Task: estimate the HSE06+D3(BJ) result for a Te-for-Se substitution (site 8 of 9) in Pt4VSSe9 (P3m1) (1-in-27 replacement) (remark: doubtful: the cells may differ in a second way, such as a distortion that only some of them made, so their differences needn't come from the stated change).
Answer: net spin moment of the cell 4.467 μB and largest spin moment on one atom 1.760 μB

Task: estimate the optB88-vdW result for Al2Pt5Y(100) (I4/mmm) (d_slab = 10.2 Å) (remark: doubtful: it includes the strain energy of another functional's geometry).
Answer: surface energy 1.8 J/m²

Q: What does r²SCAN+rVV10 give for a sheet of ZrTeSe4 (C2/m) (1 layer)?
A: The electron affinity is 4.7 eV.

Task: estimate the r²SCAN+D3(BJ)-ATM result for a Sr-for-La substitution in GaPt3La2Si4 (C222) (1-in-6 replacement) (remark: doubtful: it includes the strain energy of another functional's geometry).
Answer: substitution energy 1.2 eV

Q: What does HSE give for VBa2S4(001) (I4/mmm) (d_slab = 15.6 Å)?
A: The magnetic moment is 0.1 μB per atom.

Task: estimate the HSE result for the (100) surface of MgZrN2 (Pnma) (9.6 Å film).
Answer: calculated smallest direct gap 2.793 eV

Q: What does DFT-LDA give for the (010) surface of LiC2HO2 (P-1) (14.1 Å film)?
A: The electron affinity is 3.6 eV.

Q: What does LC-ωPBE+SOC give for Hg substituting for Zn in HZnOF (Pnma) (1 in 8)?
A: The calculated widest gap near the Fermi level is 9.380 eV and the calculated gap between filled and empty levels is 9.380 eV.
When undoped HZnOF (Pna21) is measured, the optical gap is 3.6 eV (298 K, direct transition assumed in Tauc analysis, UV-Vis Tauc plot).

Q: What does GGA-PBEsol give for Ag3PdSc4(110) (P4/mmm) (d_slab = 7.1 Å)?
A: The surface energy is 1.3 J/m².

Task: estimate the HSE result for Cu6Ag(11-20) (R-3) (d_slab = 6.8 Å).
Answer: work function 4.2 eV

Q: What does r²SCAN give for InZnMoF6(11-20) (P312) (d_slab = 8.2 Å)?
A: The largest spin moment on one atom is 1.974 μB.

Task: estimate the HSE12s result for VMgO3(010) (Cmcm) (d_slab = 15.2 Å) (remark: doubtful: it includes the strain energy of another functional's geometry).
Answer: surface energy 0.8 J/m²